Simulation summary

* methylated amorphous SiO₂ with 2.8 × 10¹⁴ Si-CH₃/cm² and 1.4 × 10¹⁴ OH/cm² (SiOCH model), dicarbonyl(cyclopentadienyl)(ethyl)ruthenium adsorbed on a full inhibitor layer of acetic acid (bound by AcOH + OH* → C2H3O2* + H2O; 0.7 per nm²), 1.45 nm² supercell: transition-state theory on ωB97M-V//r2SCAN+rVV10 (remark: not checked against measurements; one patch of a glass that a learned potential made; the slab may have a lower form; with estimated vibrations) log10 k_des (k_des in s⁻¹) for desorption of the intact molecule at 150 °C 11.7, log10 k_des (k_des in s⁻¹) for desorption of the intact molecule at 250 °C 12.9
* amorphous Al₂O₃ surface with an OH density of 7.2 nm⁻², MoOCl4 adsorbed on a full inhibitor layer of ethanol (bound by EtOH + OH* → C2H5O* + H2O; 5.4 per nm²), 1.11 nm² supercell: transition-state theory on HSE06-D3(BJ)//r2SCAN+rVV10 (remark: not checked against measurements; one patch of a glass that a learned potential made; the slab has a lower form; with estimated vibrations) log10 k_des (k_des in s⁻¹) for desorption of the intact molecule at 250 °C 12.9
* amorphous Ta₂O₅ surface with an OH density of 4.7 nm⁻², tetrakis(dimethylamido)hafnium adsorbed on a full inhibitor layer of butylphosphonic acid (bound by BuPO3H2 + OH* → PC4H10O3* + H2O; 4.7 per nm²), less one molecule per cell,, 1.27 nm² supercell: transition-state theory on rev-vdW-DF2//r2SCAN+rVV10 (remark: not checked against measurements; one patch of a glass that a learned potential made; the reference layer relaxed to a lower form; the slab has a lower form; with estimated vibrations) log10 k_des (k_des in s⁻¹) for desorption of the intact molecule at 150 °C 11.8
* clean TiN(100) surface, tricarbonyl(2,3-dimethylbutadiene)ruthenium adsorbed on a full inhibitor layer of trimethoxy(propyl)silane (bound by Si(nPr)(OMe)3 → SiC5H13O2* + CH3O*; 1.7 per nm²), 1.78 nm² supercell: transition-state theory on r2SCAN+rVV10 (remark: not checked against measurements; its electronic state is in doubt; with estimated vibrations) log10 k_des (k_des in s⁻¹) for desorption of the intact molecule at 150 °C 12.8
* clean ruthenium (0001) surface, tricarbonyl(1,3-cyclohexadiene)ruthenium adsorbed on a full inhibitor layer of butanal (bound by butanal → C4H7O* + ½ H2; 3.8 per nm²), less one molecule per cell,, 1.57 nm² supercell: transition-state theory on r2SCAN+rVV10 (remark: not checked against measurements; it binds more strongly between the inhibitors; the inhibitors move aside, over an unknown barrier; with estimated vibrations) log10 k_des (k_des in s⁻¹) for desorption of the intact molecule at 150 °C 11.7
* amorphous Si₃N₄ film surface with NH₂ and NH site densities of 4.3 and 4.3 nm⁻², respectively, H2 adsorbed on a full inhibitor layer of hexafluoroacetylacetone (enol) (bound by Hhfac + NH2* → C5HO2F6* + NH3; 1.7 per nm²), 1.16 nm² supercell: transition-state theory on HSE06-D3(BJ)//r2SCAN+rVV10 (remark: r2SCAN+rVV10 missed its lab check on layers' densities and losses; one patch of a glass that a learned potential made; the slab has a lower form) log10 k_des (k_des in s⁻¹) for desorption of the intact molecule at 150 °C 12.3, log10 k_des (k_des in s⁻¹) for desorption of the intact molecule at 250 °C 12.3, log10 k_des (k_des in s⁻¹) for desorption of the intact molecule at 350 °C 12.2, log10 k_des (k_des in s⁻¹) for desorption of the intact molecule at 450 °C 12.2
* clean copper (111) surface, bis(ethylcyclopentadienyl)ruthenium adsorbed on a full inhibitor layer of acetic acid (bound by AcOH → C2H3O2* + ½ H2; 6.7 per nm²), less one molecule per cell,, 1.48 nm² supercell: transition-state theory on rev-vdW-DF2//r2SCAN+rVV10 (remark: not checked against measurements; with estimated vibrations) log10 k_des (k_des in s⁻¹) for desorption of the intact molecule at 150 °C 12.5
* clean tungsten (110) surface, bis(tert-butylimido)bis(dimethylamido)molybdenum adsorbed on a full inhibitor layer of butylphosphonic acid (bound by BuPO3H2 → PC4H10O3* + ½ H2; 5.4 per nm²), 1.48 nm² supercell: transition-state theory on r2SCAN+rVV10 (remark: not checked against measurements; the reference layer relaxed to a lower form; with estimated vibrations) log10 k_des (k_des in s⁻¹) for desorption of the intact molecule at 150 °C 12.4
* amorphous HfO₂ surface with an OH density of 6.7 nm⁻², methoxo(methyl)bis(methylcyclopentadienyl)hafnium adsorbed on a full inhibitor layer of bis(dimethylamino)dimethylsilane (bound by SiMe2(NMe2)2 + H* → SiC4H12N* + C2H7N; 1.7 per nm²), 1.19 nm² supercell: transition-state theory on ωB97M-V//r2SCAN+rVV10 (remark: not checked against measurements; one patch of a glass that a learned potential made; with estimated vibrations) log10 k_des (k_des in s⁻¹) for desorption of the intact molecule at 150 °C 9.9, log10 k_des (k_des in s⁻¹) for desorption of the intact molecule at 250 °C 11.6, log10 k_des (k_des in s⁻¹) for desorption of the intact molecule at 350 °C 12.7
* amorphous MoO₃ with 4.1 × 10¹⁴ OH/cm² (model of Mo native oxide), tricarbonyl(trimethylenemethane)ruthenium adsorbed on a full inhibitor layer of (dimethylamino)trimethylsilane (bound by SiMe3(NMe2) + H* → SiC3H9* + C2H7N; 2.7 per nm²), 1.46 nm² supercell: transition-state theory on optB88-vdW//r2SCAN+rVV10 (remark: not checked against measurements; one patch of a glass that a learned potential made; with estimated vibrations) log10 k_des (k_des in s⁻¹) for desorption of the intact molecule at 150 °C 10.7, log10 k_des (k_des in s⁻¹) for desorption of the intact molecule at 250 °C 12.0, log10 k_des (k_des in s⁻¹) for desorption of the intact molecule at 350 °C 12.9
* H-passivated Si(110) with a single H bonded to every outermost Si atom, SiH3Cl adsorbed, 1.25 nm² supercell: transition-state theory on HSE06-D3(BJ)//r2SCAN+rVV10 (remark: not checked against measurements) log10 k_des (k_des in s⁻¹) for desorption of the intact molecule at 150 °C 12.5, log10 k_des (k_des in s⁻¹) for desorption of the intact molecule at 250 °C 13.0
* bare Mo(110), bis(tert-butylimido)bis(dimethylamido)molybdenum adsorbed on a full inhibitor layer of butanethiol (bound by BuSH → C4H9S* + ½ H2; 5.9 per nm²), 1.54 nm² cell: transition-state theory on optB88-vdW//r2SCAN+rVV10 (remark: not checked against measurements; with estimated vibrations) log10 k_des (k_des in s⁻¹) for desorption of the intact molecule at 150 °C 10.2, log10 k_des (k_des in s⁻¹) for desorption of the intact molecule at 250 °C 12.0